Calculated properties

monolayer MoSe2 on monolayer WSe2 at 0° twist with AbA CaC stacking, stacking written from the bottom layer up, anion sites capitalized, lattice mismatch fully accommodated by strain
functional: r2SCAN+rVV10
remark: not checked against measurements
E_VBM(Γ) − E_vac (top side): -5.282 eV
layer-projected weight of the valence band maximum (VBM) on layer 1 from the bottom: 62 %
layer-projected weight of the valence band maximum (VBM) on layer 2 from the bottom: 38 %
E_C(K) − E_vac,top: -4.000 eV
fraction of the CBM state localized on layer 1 from the bottom: 0.00 %
fraction of the CBM state localized on layer 2 from the bottom: 100 %

B-doped Σ5 (210)[001] symmetric tilt grain boundary in fcc Ir, with 1.21 solute atoms per square nanometre
functional: RPBE
remark: the same calculation in r2SCAN missed its lab check
segregation energy at the most stable site, relative to the most stable site in bulk Ir (negative = bound): -1.69 eV

amorphous Ga2O3, Ga atom (bonded to 5 O; 3.99 Å from the defect) at an O vacancy holding one H (charge -1; as H on metal; the missing O was bonded to 3 Ga; nearest metals Ga at 1.6 Å, Ga at 1.6 Å, Ga at 2.1 Å, Ga at 3.3 Å and Ga at 3.4 Å)
functional: HSE06 on r2SCAN geometries
remark: such values missed their lab check; a learned potential made the glass; metals trap two of the electrons, and in HSE06 such forms are almost never as stable as charge +1
C_Q (e²qQ/h) of ⁷¹Ga: 14.1 MHz

gas-phase reaction PH2Br → PH + HBr
functional: ωB97M(2)//PBE0-D3(BJ)
remark: not checked against measurements
reaction enthalpy ΔH_r at T = 298 K: 230.0 kJ/mol

*CH2C(O)CHC(C)O → *CHC(O)CHC(C)O + *H over Mo(111)
functional: rev-vdW-DF2
remark: this method missed its lab check
activation energy from the adsorbed reactant: 1.17 eV

t-ZrO2:Sc (P42/nmc) with 6.25% Sc on the cation sublattice and 1.56% charge-compensating V_O on the O sublattice, in-plane lattice fixed to the polar phase's (001) plane at -3% biaxial strain, most stable orientation of this phase, one Zr30Sc2O63 special quasirandom structure
functional: LDA
remark: not checked against measurements
⟨ε_∞⟩: 5.55

diamond-cubic Ge (Fd-3m), substitutional Cu, total magnetization (μB): 2 for q = -1, 1 for q = -2
functional: HISS
remark: the spin is unsure; such values missed their lab check
energy released on relaxing charge state -1 from the equilibrium geometry of charge state -2 to its own: 0.08 eV
Huang–Rhys factor on the q = -1 potential energy surface, starting from the q = -2 structure: 6.5
ħω_eff, charge state q = -1, along the -1/-2 configuration coordinate: 12 meV
energy released on relaxing charge state -2 from the equilibrium geometry of charge state -1 to its own: 0.10 eV
Huang–Rhys factor on the q = -2 potential energy surface, starting from the q = -1 structure: 8.2
ħω_eff, charge state q = -2, along the -1/-2 configuration coordinate: 13 meV

substitution of C2H3N for H2O in aqueous [Co(H2O)6]²⁺ to form [Co(C2H3N)(H2O)5]²⁺, ligand, in any protonation state: acetonitrile
functional: r2SCAN-D4/SMD//B3LYP-D4 with no outer waters
remark: the same calculation in ωB97M-V/SMD missed its lab check; the method's mean absolute error on like measurements is 8.8 log units
common logarithm of the equilibrium binding constant at 25 °C: 0.3

a-HfO2 with a surface OH coverage of 6.7 per nm², reaction O-H* + Hf(OtBu)4 → O-Hf(OtBu)3* + tBuOH (Hf(OtBu)4 = tetrakis(tert-butoxo)hafnium) at a full inhibitor layer of trimethoxy(propyl)silane (bound by Si(nPr)(OMe)3 + H* → SiC5H13O2* + CH4O; 2.5 per nm²), 1.19 nm² of surface per supercell
functional: optB88-vdW//r2SCAN+rVV10
remark: not checked against measurements; from a constrained structure, not a true saddle; one patch of a glass that a learned potential made
transition-state energy relative to the separated reactants: 3.34 eV
inhibitor-induced shift in transition-state energy (inhibited minus uninhibited surface, each at its best site): 5.39 eV

the gas-phase dissociative ionization e⁻ + ZrF2(OH) → ZrF(OH)⁺ + F + 2 e⁻
functional: ωB97M-V//ωB97X-D3(BJ)
remark: not checked against measurements
0 K thermochemical limit for the reaction: 13.55 eV

gaseous P(OH)⁻, doublet, anion of: hydroxophosphorus
functional: ωB97X-D3(BJ)
harmonic vibrational frequency of mode 1 of 3 (ascending order): 695 cm⁻¹
harmonic vibrational frequency of mode 2 of 3 (ascending order): 993 cm⁻¹
harmonic vibrational frequency of mode 3 of 3 (ascending order): 3903 cm⁻¹

diffusion of the Ni self-interstitial along the Σ11 (113)[1-10] symmetric tilt grain boundary in fluorite NiSi2
functional: RPBE
remark: not checked against measurements; the defect's lowest form includes an antisite, and might come apart
segregation energy of the defect from the NiSi2 lattice interior (negative = trapped at the boundary): -1.48 eV

*NiI2 → *NiI + *I over Ni(111)
functional: optB88-vdW//rev-vdW-DF2
remark: the same calculation in rev-vdW-DF2 missed its lab check; the saddle has no imaginary mode on a rigid slab
activation energy from the adsorbed reactant: 0.33 eV

Ge-Si bond breaking by H2O in the water-solvated Ge(SiH3)F2-SiH3 cluster model of SiGe, neat H₂O, direct path not via an adduct, 3 added explicit H₂O
functional: ωB97M-V/C-PCM//B3LYP-D4
remark: this method missed its lab check; the change with temperature is unreliable; ωB97M-V's barriers for Ge and SiGe are far above those from measured etch rates
common logarithm of the transition-state theory (TST) rate per bond per second in pure water at 80 °C: -13.9
common logarithm of the transition-state theory (TST) rate per bond per second in pure water at 160 °C: -10.4

amorphous InGaZnO4 surface at a coverage of 6.9 OH per nm², surface Ga atom (bonded to 4 O, and to N of the adsorbate; 0.8 Å below the adsorbate-free surface's top heavy atom) beside reacted Sn(NMe2)4 (turned into C8H25N4Sn (with H from the slab, on Ga and O)), surface concentration Γ = 0.86 nm⁻²
functional: HSE06 ΔSCF on r2SCAN+rVV10 geometries
remark: its lab check passed, but had no case like this; one small patch, and a learned potential made the glass; the surface is metastable, as it has a lower form; other products may be lower
Ga 2p3/2 binding energy shift relative to the substrate peak: 0.36 eV

vacuum-separated Hf0.5Zr0.5O2 (010) slab containing 6 cation layers and constructed from the monoclinic structure (space group P21/c), Hf/Zr alternating plane by plane, ε_xx = ε_yy = -3%, unpassivated
functional: r2SCAN+rVV10
remark: not checked against measurements
in-plane polar displacement of cations relative to anions at the film centre (magnitude): 0.028 Å
size of the out-of-plane polar shift between the cation and anion sublattices in the middle of the film: 0.005 Å

gaseous CO, name: carbon monoxide
functional: ωB97X-D3(BJ)
C–O distance: 1.126 Å

amorphous In-Zn oxide (In:Zn = 2:1), In atom (neighbours O at 2.10, 2.11, 2.21, 2.25 and 2.35 Å; nearest metal Zn at 3.09 Å; 2.03 Å from the defect) at an O vacancy holding one H (charge 0; as H on metal; the missing O was bonded to 3 In; nearest metals In at 2.0 Å, In at 2.0 Å, In at 2.7 Å, In at 3.4 Å and In at 3.5 Å)
functional: HSE06 on r2SCAN geometries
remark: a learned potential made the glass; it may ionize in a larger cell; this form is never the stable one in HSE06
s contribution to the local spin moment in the PAW sphere: 0.027 electrons
α minus β p-electron population in the atom's PAW sphere: 0.021 electrons
d-orbital spin population in the atom's PAW sphere: 0.007 electrons

bare α-Al2O3(0001), surface Al atom (bonded to 3 O, and to O of the adsorbate; 0.5 Å above the adsorbate-free surface's top heavy atom) beside reacted acetic acid (split into C2H3O2 (on Al) and H (on O)), coverage 0.73 per nm²
functional: PBEsol ΔSCF on r2SCAN+rVV10 geometries
remark: its calibration, in a metal, may not carry over; other products may be lower
binding energy E_b of the aluminum 2p3/2 level with respect to the vacuum level of the surface without adsorbates (calibrated to one measured line): 78.67 eV

gaseous Ti(C5Me5), name: (pentamethylcyclopentadienyl)titanium
functional: ωB97M-V//ωB97X-D3(BJ)
remark: a ground state's spin is unsure
energy change of the cation on relaxation from the neutral geometry: -0.06 eV
change in anion energy upon geometry optimization from the neutral structure: -0.06 eV

bare Ru(0001), reaction Hf(OiPr)4 → Hf(OiPr)3* + OiPr* (Hf(OiPr)4 = tetraisopropoxohafnium), 1.57 nm² cell, gas at 10 Pa
functional: transition-state theory on r2SCAN+rVV10
remark: this method missed its lab check on sticking probabilities; the saddle may be that of another motion
log10 of the pre-exponential factor for the reaction from the adsorbed state in s⁻¹ at 250 °C: 13.2
decadic logarithm of the rate coefficient in s⁻¹ for reaction out of the adsorbed state at 250 °C: 7.6

alpha-quartz GeO2, F substituting for O paired with a Ge monovacancy, ground-state structure at each charge state q
functional: HSE06
remark: not checked against measurements
change in defect formation energy at -1.5% volumetric strain under hydrostatic deformation, charge state -1, Fermi level at the VBM: -49 meV
change in defect formation energy at +1.5% volumetric strain under hydrostatic deformation, charge state -1, Fermi level at the VBM: 43 meV
change in defect formation energy at -2% biaxial strain in the (001) plane for charge state -1, with the Fermi level at the VBM: -228 meV
change in defect formation energy at +2% biaxial strain in the (001) plane for charge state -1, with the Fermi level at the VBM: 156 meV
change in defect formation energy at -1% strain under uniaxial stress along [100] for charge state -1, most favorable orientation, Fermi level at the VBM: -113 meV
change in defect formation energy at +1% strain under uniaxial stress along [100] for charge state -1, most favorable orientation, Fermi level at the VBM: -27 meV

SiHN(C(CH3)(NCH(CH3)2))(CH(CH3)2)* → iPr-amd* + SiH* on the Si-terminated CoSi2(111) surface, iPr-amd: N,N'-diisopropylacetamidinate
functional: RPBE//rev-vdW-DF2
remark: not checked against measurements
energy of reaction with all species adsorbed separately: 0.10 eV

orthorhombic Pca2_1 Hf0.5Zr0.5O2 with Gd and Sc on 6.25% and 6.25% of the cation sites and compensating V_O on 3.12% of the O sites, zero stress, single Hf14Zr14Gd2Sc2O62 SQS, lowest-energy unconstrained switching path found, 32 f.u. reversed
functional: r²SCAN
remark: not checked against measurements; the polar phase is strongly distorted
polarization switching barrier: 33.4 meV per formula unit

a-MgSiO3, reaction Si-O + NH3 → Si-NH2 + H-O of one molecule with one Si-O bond, at one 1.65 Å bond picked for a low transition state, with the attacked Si bonded to 4 O, and the leaving O to 1 Si and 2 Mg at angles of 93° and 113° to the bond, before the molecule comes
functional: r2SCAN+rVV10
remark: a learned potential made the glass
Bader charge on Si at the site of attack: 3.22 e
leaving O Bader charge: -1.64 e

two-atom system of uncharged Si and Te in free space, lowest potential curve found, separated-atom asymptote set to zero
functional: scalar-relativistic MP2
remark: not checked against measurements
two-body interaction energy at 0.6 Å separation: 807.0 eV
two-body interaction energy at 0.7 Å separation: 492.7 eV
two-body interaction energy at 0.8 Å separation: 300.4 eV
two-body interaction energy at 0.9 Å separation: 188.3 eV
two-body interaction energy at 1 Å separation: 122.3 eV
two-body interaction energy at 1.1 Å separation: 81.58 eV

gaseous SnMe, name: methyltin
functional: binary-encounter-Bethe (BEB) theory on Hartree-Fock orbitals with an ωB97M-V threshold
remark: not checked against measurements
Maxwellian electron-impact ionization rate coefficient at T_e = 2 eV: 1.4e-15 m³/s
Maxwellian electron-impact ionization rate coefficient at T_e = 3 eV: 6.1e-15 m³/s
Maxwellian electron-impact ionization rate coefficient at T_e = 5 eV: 2.4e-14 m³/s
Maxwellian electron-impact ionization rate coefficient at T_e = 10 eV: 8.6e-14 m³/s

aqueous Ge(OH)3-OSi(OH)3 + H3PO4 reaction (Ge–O cleavage, SiGe oxide cluster model), plus 3 explicit H2O, etchant conc. 1 M, proceeding associatively
functional: ωB97M-V/SMD//B3LYP-D4
remark: this method missed its lab check
product-complex free energy at 25 °C, referenced to the free reactants: 12.4 kJ/mol

iPrOH adsorbed on Si0.5Ge0.5(100)-(2×1), with one Cl on each dimer atom, molecular adsorbate, areal density 0.82 nm⁻²
functional: r2SCAN+rVV10
remark: one random arrangement of the alloy
Q_Bader(adsorbate), net: -0.02 e
vacuum level shift upon adsorption: -0.41 eV

a-TiO2 with a surface OH coverage of 4.1 per nm², reaction O-H* + butanal → O-(butanal·H)*, 1.46 nm² of surface per supercell
functional: HSE06-D3(BJ)//r2SCAN+rVV10
remark: not checked against measurements; one patch of a glass that a learned potential made
ΔE_rxn (separated reactants → adsorbed products): -1.07 eV

cubic BAs (F-43m), C substituting for B, 1 × 10²⁰ cm⁻³ neutral defects, each with 1 unpaired spin
functional: HSE06 (partly with r2SCAN force constants) + T-matrix and Boltzmann transport
remark: the same calculation in r2SCAN missed its lab check; leaves out scattering by the defect's spin or reorientation; rough, as its electronic state depends on the k-points; the force constants are rough
average inverse phonon lifetime due to defects at 1.5 THz: 0.12 ns⁻¹
average inverse phonon lifetime due to defects at 2 THz: 0.41 ns⁻¹
average inverse phonon lifetime due to defects at 3 THz: 2.7 ns⁻¹
average inverse phonon lifetime due to defects at 4 THz: 14 ns⁻¹
average inverse phonon lifetime due to defects at 6 THz: 33 ns⁻¹
average inverse phonon lifetime due to defects at 8 THz: 32 ns⁻¹

bare W(110) surface, reaction AlCl3 → AlCl2* + Cl* at a full inhibitor layer of butanethiol (bound by BuSH → C4H9* + S* + ½ H2; 2.7 per nm²), less one molecule per cell,, 1.48 nm² of surface per supercell
functional: optB88-vdW//r2SCAN+rVV10
remark: not checked against measurements; other bonds change too
ΔE_rxn (separated reactants → adsorbed products): -2.58 eV